Computed values

Zn4B6O12S (space group I-43m, no. 217), conduction-band electrons
functional: r²SCAN with spin–orbit coupling
S (300 K, doping 1e+18 cm⁻³): -406 μV K⁻¹
S (300 K, doping 1e+19 cm⁻³): -215 μV K⁻¹
S (300 K, doping 1e+20 cm⁻³): -70 μV K⁻¹

rubidium neodymium tantalum oxide RbNdTa2O7 (space group P4/mmm, no. 123), holes
functional: hybrid DFT (HSE06)
S (300 K, doping 1e+18 cm⁻³): 678 μV K⁻¹
S (300 K, doping 1e+19 cm⁻³): 480 μV K⁻¹
S (300 K, doping 1e+20 cm⁻³): 282 μV K⁻¹
S (300 K, doping 1e+21 cm⁻³): 99 μV K⁻¹

CaGa2TeO6 (space group C2/c, no. 15), conduction-band electrons
functional: HSE06 with spin–orbit coupling
S (300 K, doping 1e+18 cm⁻³): -629 μV K⁻¹
S (300 K, doping 1e+19 cm⁻³): -431 μV K⁻¹
S (300 K, doping 1e+20 cm⁻³): -238 μV K⁻¹
S (300 K, doping 1e+21 cm⁻³): -66 μV K⁻¹

glaserite tripotassium sodium disulfate, conduction-band electrons
functional: r²SCAN with spin–orbit coupling
S (300 K, doping 1e+18 cm⁻³): -408 μV K⁻¹
S (300 K, doping 1e+19 cm⁻³): -216 μV K⁻¹
S (300 K, doping 1e+20 cm⁻³): -70 μV K⁻¹

Ru3Al2Si3 (space group P-1), holes
functional: r²SCAN with spin–orbit coupling
remark: The undoped crystal's own electrons and holes change the coefficient by 10 μV/K or more up to 10¹⁸ per cm³ at 300 K, up to 10¹⁹ at 600 K and up to 10²⁰ at 900 K, and the second set's often at heavier doping and lower temperature too. Those values hang on the gap, and on giving electrons and holes the same relaxation time. HSE06 gives these bands a gap of 0.60 eV
S (300 K, doping 1e+18 cm⁻³): 294 μV K⁻¹
S (300 K, doping 1e+19 cm⁻³): 143 μV K⁻¹
S (300 K, doping 1e+20 cm⁻³): 78 μV K⁻¹
S (300 K, doping 1e+21 cm⁻³): 30 μV K⁻¹

cobalt scandium chloride CoSc7Cl12 (space group R-3, no. 148), holes
functional: r²SCAN with spin–orbit coupling
remark: The undoped crystal's own electrons and holes change the coefficient by 10 μV/K or more up to 10¹⁹ per cm³ at 300 K, up to 10²¹ at 600 K and up to 10²¹ at 900 K, and the second set's often at heavier doping and lower temperature too. Those values hang on the gap, and on giving electrons and holes the same relaxation time. r2SCAN usually makes a gap too narrow. HSE06 gives these bands a gap of 0.65 eV
S (300 K, doping 1e+18 cm⁻³): 356 μV K⁻¹
S (300 K, doping 1e+19 cm⁻³): 393 μV K⁻¹
S (300 K, doping 1e+20 cm⁻³): 329 μV K⁻¹
S (300 K, doping 1e+21 cm⁻³): 140 μV K⁻¹

strontium molybdate (space group Cmcm, no. 63), holes
functional: r²SCAN with spin–orbit coupling
S (300 K, doping 1e+18 cm⁻³): 719 μV K⁻¹
S (300 K, doping 1e+19 cm⁻³): 521 μV K⁻¹
S (300 K, doping 1e+20 cm⁻³): 325 μV K⁻¹
S (300 K, doping 1e+21 cm⁻³): 152 μV K⁻¹

SnP2Se3S3 (space group R3, no. 146), conduction-band electrons
functional: HSE06 with spin–orbit coupling
S (300 K, doping 1e+18 cm⁻³): -368 μV K⁻¹
S (300 K, doping 1e+19 cm⁻³): -182 μV K⁻¹
S (300 K, doping 1e+20 cm⁻³): -82 μV K⁻¹
S (300 K, doping 1e+21 cm⁻³): -59 μV K⁻¹

Ga4SnSb2Se (space group I-42m, no. 121), holes
functional: HSE06 with spin–orbit coupling
S (300 K, doping 1e+18 cm⁻³): 391 μV K⁻¹
S (300 K, doping 1e+19 cm⁻³): 214 μV K⁻¹
S (300 K, doping 1e+20 cm⁻³): 90 μV K⁻¹
S (300 K, doping 1e+21 cm⁻³): 37 μV K⁻¹

Cs2(N3)Br (space group P4/mbm), holes
functional: HSE06 with spin–orbit coupling
S (300 K, doping 1e+18 cm⁻³): 664 μV K⁻¹
S (300 K, doping 1e+19 cm⁻³): 466 μV K⁻¹
S (300 K, doping 1e+20 cm⁻³): 267 μV K⁻¹
S (300 K, doping 1e+21 cm⁻³): 80 μV K⁻¹

tellurium dioxide (space group P-1, no. 2), holes
functional: r²SCAN with spin–orbit coupling
S (300 K, doping 1e+18 cm⁻³): 710 μV K⁻¹
S (300 K, doping 1e+19 cm⁻³): 512 μV K⁻¹
S (300 K, doping 1e+20 cm⁻³): 317 μV K⁻¹
S (300 K, doping 1e+21 cm⁻³): 136 μV K⁻¹

CaZnSi3O8 (space group P-1), holes
functional: HSE06 with spin–orbit coupling
remark: The holes are so heavy that they may hop rather than move in bands, which the calculation assumes
S (300 K, doping 1e+18 cm⁻³): 724 μV K⁻¹
S (300 K, doping 1e+19 cm⁻³): 526 μV K⁻¹
S (300 K, doping 1e+20 cm⁻³): 328 μV K⁻¹
S (300 K, doping 1e+21 cm⁻³): 138 μV K⁻¹